First-principles data

Compound; Space group; Case; Theory; Remark; Highest optical phonon frequency at Γ [cm-1]
In2Ga2SSe3; P3m1; -; SevenNet-0+D3(BJ) (machine-learned potential); without LO-TO splitting; 265
orthorhombic HfSnGe₂O₈; Cmm2; +2.25% biaxial strain parallel to (001), zero out-of-plane strain; PBEsol; without LO-TO splitting; 749
SnS2; -; sheet; r²SCAN; without LO-TO splitting; 368
C; -; sheet, +4.8% uniaxial strain in its plane, at right angles to a shortest lattice vector; PBE; without LO-TO splitting; 1503